| Formula | Symmetry | Method | Result |
|---|---|---|---|
| tetragonal CaLa2Ir2 | P4/mbm, #127 | DFT-r2SCAN | elastic constant C11 104 GPa; elastic constant C12 64.1 GPa; elastic constant C13 61.8 GPa; elastic constant C33 122 GPa; elastic constant C44 19.7 GPa; elastic constant C66 30.5 GPa |
| monoclinic Y(CH3ON)2(HCO2)3 | C2, #5 | DFT-r2SCAN | elastic constant C46 0.6 GPa |
| monoclinic Ca8CuSn2 | C2/m, #12 | DFT-r2SCAN | elastic constant C44 24.5 GPa; elastic constant C55 11.5 GPa; elastic constant C66 29.6 GPa; elastic constant C15 -7.1 GPa; elastic constant C25 3.3 GPa; elastic constant C35 -3.2 GPa |
| hexagonal YHSe | P-6m2, #187 | DFT-r2SCAN | elastic constant C11 179 GPa; elastic constant C12 50.3 GPa; elastic constant C13 34.4 GPa; elastic constant C33 190 GPa; elastic constant C44 64.6 GPa |
| monoclinic Fe2Ni5Pt4 | C2/m, #12 | DFT-r2SCAN | elastic constant C44 107 GPa; elastic constant C55 61.1 GPa; elastic constant C66 107 GPa; elastic constant C15 -10.1 GPa; elastic constant C25 -2.5 GPa; elastic constant C35 35.2 GPa |
| monoclinic Ca6Zn2O | P2_1/c, #14 | DFT-r2SCAN | elastic constant C11 52.3 GPa; elastic constant C12 21.3 GPa; elastic constant C13 30.4 GPa; elastic constant C22 32.6 GPa; elastic constant C23 18.5 GPa; elastic constant C33 39.7 GPa |
| Y3IrO | Cmcm | DFT-r2SCAN | elastic constant C44 23.0 GPa; elastic constant C55 66.5 GPa; elastic constant C66 41.8 GPa |
| rhombohedral MgHfF6 | R-3, #148 | DFT-r2SCAN | elastic constant C15 -0.6 GPa |
| monoclinic Ag2MnP2S6 | C2/c, #15 | r2SCAN+rVV10 | elastic constant C44 6.9 GPa; elastic constant C55 8.3 GPa; elastic constant C66 31.1 GPa; elastic constant C15 -0.6 GPa; elastic constant C25 0.1 GPa; elastic constant C35 1.0 GPa |
| tetragonal Pd5SbP | P4/mmm, #123 | DFT-r2SCAN | elastic constant C11 215 GPa; elastic constant C12 162 GPa; elastic constant C13 125 GPa; elastic constant C33 217 GPa; elastic constant C44 35.0 GPa; elastic constant C66 44.0 GPa |
| Y2MnHfO6 | P21/c | r2SCAN+U | elastic constant C44 88.2 GPa; elastic constant C55 66.9 GPa; elastic constant C66 66.2 GPa; elastic constant C15 -8.5 GPa; elastic constant C25 1.8 GPa; elastic constant C35 -4.4 GPa |
| hexagonal Sr2Pd6Sb3 | P-62m, #189 | DFT-r2SCAN | elastic constant C11 122 GPa; elastic constant C12 77.6 GPa; elastic constant C13 53.7 GPa; elastic constant C33 132 GPa; elastic constant C44 25.5 GPa |
| orthorhombic ordered Rb2AuSb0.5P0.5 | Amm2, #38 | r2SCAN+rVV10 | elastic constant C11 28.4 GPa; elastic constant C12 5.6 GPa; elastic constant C13 22.7 GPa; elastic constant C22 45.4 GPa; elastic constant C23 13.3 GPa; elastic constant C33 42.2 GPa |
| rhombohedral Sm2Co15Ga2 | R-3m, #166 | DFT-r2SCAN | elastic constant C11 254 GPa; elastic constant C12 122 GPa; elastic constant C13 97.4 GPa; elastic constant C33 271 GPa; elastic constant C44 41.0 GPa; elastic constant C14 -9.3 GPa |
| Ti4N3S | P63/mmc | DFT-r2SCAN | elastic constant C11 439 GPa; elastic constant C12 127 GPa; elastic constant C13 151 GPa; elastic constant C33 433 GPa; elastic constant C44 184 GPa |
| rhombohedral CsZr2(AsO4)3 | R-3c, #167 | DFT-r2SCAN | elastic constant C11 115 GPa; elastic constant C12 53.5 GPa; elastic constant C13 86.3 GPa; elastic constant C33 182 GPa; elastic constant C44 67.7 GPa; elastic constant C14 -11.5 GPa |
| triclinic PdAuF6 | P-1, #2 | DFT-r2SCAN | elastic constant C11 39.7 GPa; elastic constant C12 23.3 GPa; elastic constant C13 32.0 GPa; elastic constant C22 57.7 GPa; elastic constant C23 33.6 GPa; elastic constant C33 71.9 GPa |
| tetragonal La5Ag4Zn | P4/mmm, #123 | DFT-r2SCAN | elastic constant C11 73.0 GPa; elastic constant C12 43.5 GPa; elastic constant C13 44.4 GPa; elastic constant C33 72.0 GPa; elastic constant C44 24.2 GPa; elastic constant C66 26.0 GPa |
| monoclinic CuZn(SeO3)2 | P2_1/c, #14 | DFT-r2SCAN | elastic constant C46 2.2 GPa |
| Fe2NbS3 | P21/m | r2SCAN+rVV10 | elastic constant C46 27.7 GPa |
| TaWSeS3 | Pm | r2SCAN+rVV10 | elastic constant C46 3.8 GPa |
| ScRuPdIn | F-43m | DFT-r2SCAN | elastic constant C11 214 GPa; elastic constant C12 123 GPa; elastic constant C44 83.6 GPa |
| monoclinic Y2Mg3Zn2 | C2/m, #12 | DFT-r2SCAN | elastic constant C11 49.9 GPa; elastic constant C12 49.8 GPa; elastic constant C13 40.5 GPa; elastic constant C22 72.9 GPa; elastic constant C23 43.6 GPa; elastic constant C33 76.1 GPa |
| cubic Cs2Ca2Be3F12 | P2_13, #198 | DFT-r2SCAN | elastic constant C11 57.5 GPa; elastic constant C12 15.5 GPa; elastic constant C44 17.8 GPa |
| Sr2ZnSi3 | Fmmm | DFT-r2SCAN | elastic constant C44 43.0 GPa; elastic constant C55 55.9 GPa; elastic constant C66 42.6 GPa |
| Mg2FeMoO6 | P1 | r2SCAN+U | elastic constant C11 251 GPa; elastic constant C12 111 GPa; elastic constant C13 87.6 GPa; elastic constant C22 233 GPa; elastic constant C23 78.6 GPa; elastic constant C33 231 GPa |
| Pr2USe5 | Pnma | r2SCAN+rVV10 | elastic constant C11 93.7 GPa; elastic constant C12 52.4 GPa; elastic constant C13 40.3 GPa; elastic constant C22 130 GPa; elastic constant C23 48.0 GPa; elastic constant C33 115 GPa |
| monoclinic PdSe6Cl2 | P2_1/c, #14 | r2SCAN+rVV10 | elastic constant C46 -1.5 GPa |
| monoclinic Mg2Ag4ZnGa2 | C2/m, #12 | DFT-r2SCAN | elastic constant C46 7.8 GPa |
| TmNi2P2 | I4/mmm | DFT-r2SCAN | elastic constant C11 289 GPa; elastic constant C12 74.6 GPa; elastic constant C13 119 GPa; elastic constant C33 280 GPa; elastic constant C44 115 GPa; elastic constant C66 62.5 GPa |
| monoclinic Ni3S | C2/m, #12 | DFT-r2SCAN | elastic constant C46 21.0 GPa |
| triclinic C6H8O4Zn | P-1, #2 | r2SCAN+rVV10 | elastic constant C44 9.5 GPa; elastic constant C55 9.7 GPa; elastic constant C66 13.7 GPa; elastic constant C14 0.0 GPa; elastic constant C15 1.9 GPa; elastic constant C16 7.7 GPa |